Computed values

| compound | space group | method | result |
|---|---|---|---|
| hexagonal Zn6TaTi2 | P6/mmm | DFT (r2SCAN) | Fermi-level DOS projected onto Ti 3d orbitals (per eV per Ti atom) 1.52; Fermi-level DOS projected onto Ta 5d orbitals (per eV per Ta atom) 0.84; Fermi-level DOS projected onto Zn 3d orbitals (per eV per Zn atom) 0.020 |
| Y3Si5 | Fdd2 | DFT (r2SCAN) | imaginary part of the interband dielectric function at 0.5 eV 41; imaginary part of the interband dielectric function at 0.75 eV 36; imaginary part of the interband dielectric function at 1 eV 30; imaginary part of the interband dielectric function at 1.25 eV 28; imaginary part of the interband dielectric function at 1.5 eV 23; imaginary part of the interband dielectric function at 2 eV 23 |
| hexagonal Mn3VTa2 | P63/mmc | DFT (r2SCAN) | bare plasma frequency ω_pl 1.77 eV; RMS Fermi velocity 1.42 ×10⁵ m/s; product of electrical resistivity ρ and carrier mean free path λ 24.2 ×10⁻¹⁶ Ω m²; smallest intraband plasma frequency 1.52 eV; maximum plasma frequency 2.20 eV; resistivity–mean free path product along the best axis 16.4 ×10⁻¹⁶ Ω m² |
| trigonal RuTiFeO6 | P-31c | hybrid DFT (HSE06) | calculated E_g^dir 2.36 eV |
| AgPuH2Br8 | P-1 | r2SCAN+rVV10 | μ_Ag -0.27 Bohr magnetons; μ_Pu 4.01 Bohr magnetons |
| orthorhombic Ba6TeSe4 | Cmcm | r2SCAN+rVV10 | formation energy per atom -2.08 eV per atom |
| cubic Co4Cu3BiO12 | Im-3 | r2SCAN+U | formation energy relative to the convex hull 61 meV per atom; calculated density 7.49 g/cc; spin-orbit-corrected formation energy per atom -0.948 eV per atom |
| hexagonal SnAgCu6 | P-6m2 | DFT (r2SCAN) | average Bader volume per Cu atom 12.3 Å3; average Bader volume per Ag atom 16.2 Å3; average Bader volume per Sn atom 17.6 Å3 |